Computed values

Formula, Case, Theory, Remark, Electric quadrupole interaction constant C_Q(⁶⁷Zn) [MHz]
am-InGaZnO4, "Zn atom (bonded to 4 O; 3.58 Å from the defect) at an O vacancy holding one H (charge +1; as H on metal; the missing O was bonded to 1 Ga and 2 Zn; nearest metals Ga at 1.7 Å, Zn at 2.2 Å, Zn at 2.3 Å, Ga at 3.2 Å and Ga at 3.4 Å)", HSE06 on r²SCAN geometries, such values missed their lab check; a learned potential made the glass, 31.6